niobium diselenide (NbSe2) (P6_3/mmc, no. 194), ultrathin sheet, 4-layer-thick film | LDA | density of states within about 0.2 eV of the Fermi energy: 0.876 states/eV per atom
CdSSeZn (P3m1, no. 156), P atom occupying a Se lattice site (next to 1 Cd and 3 Zn), sublattice concentration 1/8 | LDA | substitution energy: 1.71 eV
CaK5P3Sr (I-4m2, no. 119) | MACE-MPA-0+D3(BJ) (machine-learned potential) | B0: 27 GPa
ordered Hf0.5Ti0.5O2 (I-4m2, no. 119), (100) surface plane, film thickness 7.8 Å | PBEsol | electron affinity (EA): 3.88 eV
S2Se3Si2Sn2Te3, ultrathin sheet | r2SCAN (remark: doubtful) | electron work function: 5.20 eV
Ag4Co2Cu8NiRh (P4mm, no. 99) | LDA (remark: doubtful: it includes the strain energy of another functional's geometry) | E_form: 0.23 eV per atom
Ga2STe2 (Cc, no. 9), neutral vacant Ga site (next to 2 S and 2 Te), supercell size: 40 atoms, reference: pure elements | PBEsol+D3 (remark: doubtful: it includes the strain energy of another functional's geometry) | ΔEf: 2.49 eV
C3NbTa2 (C2/m, no. 12), (100) surface plane, film thickness 6.7 Å | PBE | electron work function: 3.28 eV
Ga2InO6Sc (P-3m1, no. 164), neutral interstitial Sc, 30 atoms per supercell | HSE06 | computed widest gap in the density of states around EF: 2.741 eV | computed occupied-unoccupied gap: 0.000 eV
lithium fluoride (LiF) (I4/mmm, no. 139), Hg atom occupying a Li lattice site, (001)-oriented, in-plane biaxial strain of +0.5%, 1 of 16 sites doped | PBE | substitution energy: 6.59 eV
TiWNi2 (P4/mmm), (110) surface, 3.7 Å film | r2SCAN+rVV10 | density of states within about 0.2 eV of the Fermi energy: 1.085 states/eV per atom | maximum site-projected spin moment: 0.000 Bohr magnetons
wurtzite CdS (P63mc), In substituting for Cd, 1 in 18 | r2SCAN+D4 (remark: doubtful: it includes the strain energy of another functional's geometry) | substitution energy: 1.03 eV